Computed values

Task: estimate the r2SCAN meta-GGA result for Au3IrSc4 in P4/mmm, No. 123.
Answer: spectral reflectance R(λ) at 450 nm 28 %, spectral reflectance R(λ) at 550 nm 32 %, spectral reflectance R(λ) at 633 nm 51 % and spectral reflectance R(λ) at 650 nm 54 %

Q: What does r2SCAN meta-GGA give for SnCa2GeN4 in Pmn21, No. 31?
A: The calcium electric field gradient (Vzz) is -4.63 ×10²¹ V/m², the Ca quadrupolar asymmetry parameter ηQ is 0.25, the magnitude of e²qQ/h at the Ca site is 4.57 MHz, the highest Ca NQR frequency is 0.973 MHz, the tin electric field gradient (Vzz) is -6.61 ×10²¹ V/m² and the Sn quadrupolar asymmetry parameter ηQ is 0.41.

Q: What does r2SCAN+rVV10 give for C17H15N2O2 in Cc, No. 9?
A: The hole effective mass along [010] is 7.3 m₀ and the m*h,∥c is 22 m₀.

Task: estimate the r2SCAN meta-GGA result for Bi6Sr4O19 in I23, No. 197.
Answer: CBM effective mass 0.40 m₀

Q: What does r2SCAN meta-GGA give for Al4Ti8CN3 in P-3m1, No. 164 (remark: metallic, and in good metals electrons carry most of the heat)?
A: The K/μ is 1.27, the speed of sound (longitudinal) is 8.83 km s⁻¹, the transverse elastic wave velocity vt is 5.47 km s⁻¹, the average acoustic velocity is 6.03 km s⁻¹, the T_Debye is 759 K and the minimum lattice thermal conductivity is 2.0 W/(m·K).

Q: What does r2SCAN shifted to the HSE06 gap give for Hf3N4 in Pnma, No. 62?
A: The computed absorption onset relative to the band gap is 0.46 eV, the energy at which direct absorption first reaches 10 per micrometre is 3.43 eV, the direct absorption coefficient at 589 nm is 0.11 per μm and the ideal solar cell efficiency η (thickness L = 0.5 μm, direct absorption) is 12.7 %.

Task: estimate the r2SCAN+U result for InCeSrCl6 in P-31c, No. 163.
Answer: electron density-of-states effective mass 32 m₀, Nc at 300 K 4.6e+21 cm⁻³, ΔE to next CB (same spin) 0.00 eV, ΔE from CBM to opposite-spin CBM 0.83 eV, hole density-of-states effective mass 23 m₀ and effective density of states for holes at T = 300 K 2.7e+21 cm⁻³

Task: estimate the r2SCAN meta-GGA result for CuCdAsO5H in Pnma, No. 62.
Answer: minimum hydrogen–oxygen bond distance d_min 0.99 Å, minimum arsenic–oxygen bond distance d_min 1.68 Å, minimum copper–oxygen bond distance d_min 1.89 Å and minimum cadmium–oxygen bond distance d_min 2.25 Å